Simulation summary

film of Ag3PO4(100) (P-43n) on InN(11-20) (P63mc) | r2SCAN+rVV10 with HSE06 band edges | valence band discontinuity ΔE_v (positive if higher in Ag3PO4): -0.359 eV | conduction band discontinuity ΔE_c (positive if higher in Ag3PO4): 0.725 eV